PBEsol run on Ce2O3, (0001) film, about 12 Å thick, with Se for the outermost O (remark: doubtful) finished: density of states within about 0.2 eV of the Fermi level = 2.025 states/eV per atom
MACE-MPA-0 (machine-learned potential) run on InAlP2 (P-4m2), Ga substituting for Al, 1 in 8 finished: substitution energy = 0.47 eV
LAK run on tetragonal SnHfO₄ (#109), (110) surface, 7.2 Å thick film (remark: doubtful: it includes the strain energy of another functional's geometry) finished: surface energy = 1.56 J/m2
HSE06 run on Sc2AlN3 (I4/mmm) finished: computed band gap = 1.28 eV
LDA run on B1 lead(II) selenide, (001) surface, 15.5 Å thick film finished: surface energy = 0.34 J/m2
PET-OMat-S (machine-learned potential) run on rhombohedral Zn₂HgMg₂Te₅ (#160) finished: formation energy = -0.55 eV/atom
LDA run on monoclinic SnHfSe₄ (#12), two-dimensional (2D) nanosheet, 1 monolayer finished: computed smallest direct gap = 0.963 eV
PBEsol run on corundum-type indium sesquioxide (#167), (0001) surface, 4.8 Å thick film finished: electron affinity = 4.45 eV [experimental value: In2O3 (Ia-3): electron affinity = 4.3 eV]